DFT results

- InGaZnO4 with an amorphous structure, O atom (neighbours Ga at 1.86 Å (which has 4 O), Zn at 1.91 Å (4 O), Zn at 2.10 Å (5 O), Ga at 2.29 Å (5 O); 2.37 Å from the defect) at an O vacancy (charge +2; the missing O was bonded to 2 In, 1 Ga and 1 Zn; nearest metals Ga at 2.2 Å, Zn at 2.4 Å, In at 2.4 Å, In at 3.0 Å and Zn at 3.4 Å), 1 eV broadening, energy scale calibrated to ZnO's measured peak: r²SCAN with half a core hole (remark: not checked against measurements; a learned potential made the glass) peak cross-section of the O K-edge absorption (1st of 4 peaks) 1.25 Mb, peak cross-section of the O K-edge absorption (2nd of 4 peaks) 0.73 Mb, peak cross-section of the O K-edge absorption (3rd of 4 peaks) 0.83 Mb, peak cross-section of the O K-edge absorption (4th of 4 peaks) 0.53 Mb
- monoclinic gallium oxide, C substitutional on O (CO), on the O site with 3 Ga neighbours at a mean 1.91 Å, net spin 0 μB at charge +2 and 1 μB at charge +1, in a metastable form at charge +1: r2SCAN meta-GGA (remark: one charge is never the lowest (negative U); the host also self-traps holes; such energies were too low in their lab check) vertical emission energy if radiative (hole capture at charge +1) 0.54 eV
- Mg on Zn's site with added H near the interface of amorphous HfO2 on amorphous InGaZn4O7, 2.3 Å into the amorphous InGaZn4O7 from interface 1: r2SCAN meta-GGA (remark: one site in one model; not checked against measurements) binding energy (positive if bound) relative to a free H atom (Fermi level at the VBM of amorphous InGaZn4O7) 4.60 eV, binding energy (positive if bound) relative to a free H atom (Fermi level at mid-gap of amorphous InGaZn4O7) 3.94 eV, binding energy (positive if bound) relative to a free H atom (Fermi level at the CBM of amorphous InGaZn4O7) 3.28 eV
- the first intermediate in the aqueous cleavage of the Si-N bond of SiF3-NH2 (a cluster model of silicon nitride) by HF2⁻, 3 further explicit waters, etchant at 1 mol/L, associative path; at this point: adduct: ωB97M-V/SMD//B3LYP-D4 Si-N Wiberg bond order (bond to the leaving group) 0.77, intrinsic atomic orbital charge on the central Si 2.00 e, intrinsic atomic orbital charge on the leaving N -1.03 e
- α-alumina, vacancy–Ge defect pair (VO–GeAl), charge -2, spin 1/2, about C1 symmetry, nucleus: Ge with 2 O at 2.13 to 2.41 Å and 2 Al at 2.34 to 2.36 Å, part of the defect and with the most spin: HSE06 hybrid DFT (remark: the sign means little, as η is near 1) quadrupole coupling eQVzz/h of ⁷³Ge 204 MHz, field-gradient asymmetry η 0.98
- the reaction Mo(CH2CHCH2)Cp(CO)2(g) + 8 H2O(g) → Mo(s) + 10 CO(g) + 13 H2(g): ωB97M-V with measured sublimation enthalpies (remark: this method missed its lab check) reaction enthalpy at 298 K 9.94 eV
- Gd-substituted wurtzite GaN (41.7% cation-site substitution), stress-free, one quasi-random Ga28Gd20N48 cell: DFT (PBEsol) (remark: the same calculation in r2SCAN+rVV10 missed its lab check) optical permittivity perpendicular to c 7.01, optical permittivity along c 7.04
- LuPtGe (Pnma), r2SCAN structure, axes b < a < c: PBEsol + Boltzmann transport with a constant relaxation time (remark: the same calculation in r2SCAN missed its lab check on Hall coefficients for a constant mean free path; so anisotropic that a polycrystal's value can lie far from the mean) ordinary weak-field Hall coefficient at 295 K (negative if electron-like) (field along a) 7.05 ×10⁻¹⁰ m³/C, ordinary weak-field Hall coefficient at 295 K (negative if electron-like) (field along b) 0.987 ×10⁻¹⁰ m³/C, ordinary weak-field Hall coefficient at 295 K (negative if electron-like) (field along c) 3.24 ×10⁻¹⁰ m³/C, ordinary weak-field Hall coefficient at 295 K (negative if electron-like) (averaged over directions) 3.76 ×10⁻¹⁰ m³/C
- interstitial Mo in amorphous Zn2SiO4, charge +4, mean over cells' lowest sites: r2SCAN meta-GGA (remark: this method missed its lab check; a learned potential made the glass) distance from Mo to its nearest atom 1.90 Å
- gas-phase ion-pair formation e⁻ + InMe2(NC4H8) → InMe(NC4H8)⁺ + CH3⁻ + e⁻, ligand: pyrrolidino: r²SCAN-D4//ωB97X-D3(BJ) (remark: not checked against measurements) thermochemical threshold energy at 0 K 8.66 eV
- gaseous CF3CH2CHF2, name: 1,1,1,3,3-pentafluoropropane: ωB97M-V//ωB97X-D3(BJ) (remark: the ion is at best metastable) C 2p share of the extra electron's orbital in the rearranged anion 73 %, F 2p share of the extra electron's orbital in the rearranged anion 12 %, H 1s share of the extra electron's orbital in the rearranged anion 6 %, C 2s share of the extra electron's orbital in the rearranged anion 5 %, root-mean-square radius of the extra electron's orbital in the rearranged anion 1.7 Å
- single gas-phase pair of neutral Fe and Sb atoms, lowest electronic state found, classical scattering by the repulsive part of the potential, by centre-of-mass energy: scalar-relativistic ωB97M-V (remark: not checked against measurements) momentum-transfer cross section (at 100 eV) 4.48 Å², momentum-transfer cross section (at 300 eV) 2.80 Å², momentum-transfer cross section (at 1000 eV) 1.48 Å², momentum-transfer cross section (at 3000 eV) 0.786 Å²